First-principles data

| formula | theory | remark | electronic reaction energy [eV] | reaction free energy with each gas at 1 bar (200 °C) [eV] | reaction free energy with each gas at 1 bar (300 °C) [eV] | reaction free energy with each gas at 1 bar (400 °C) [eV] |
|---|---|---|---|---|---|---|
| the reaction 1/3 Ru3(CO)12(g) + 4 N2O(g) → Ru(s) + 4 CO2(g) + 4 N2(g) | optB88-vdW//rev-vdW-DF2 | this method missed its lab check, putting depositions too far uphill | -10.85 | -13.31 | -13.79 | -14.27 |
| reaction MoCp(CO)2(NO)(g) + 3/2 N2H4(g) → Mo(s) + 4 HCN(g) + 3 CO(g) + 7/2 H2(g) | r²SCAN+rVV10//rev-vdW-DF2 | this method missed its lab check, putting depositions too far uphill | 7.04 | 0.32 | -0.83 | -1.98 |